compound  space group  case  functional  remark  surface energy per unit area [J/m²]
tetragonal VZnGa2(100) surface  I-4m2  t_film = 5.4 Å  HSE06  doubtful: it includes the strain energy of another functional's geometry  1.29